formula	symmetry	system	theory	net magnetization [Bohr magnetons per atom]
EuHCl (europium hydride chloride)	#129	uniaxial [110] strain of +1%, laterally clamped	PBEsol+U	2.3